Calculated properties

With r²SCAN on r²SCAN+rVV10 geometries, we obtain for intact adsorbed SnCl4 on (101) surface of α-cristobalite SiO2 with a single-silanol density of 4.9 nm⁻² (surface coverage 0.61 nm⁻²) an adsorbate-induced VL shift vs. the surface before adsorption of 0.44 eV.